Calculated properties

As3Sc2Ti(1 1 0) (I4/mmm), slab thickness = 10.6 Å; WC (remark: doubtful: it includes the strain energy of another functional's geometry); surface formation energy 0.74 J/m^2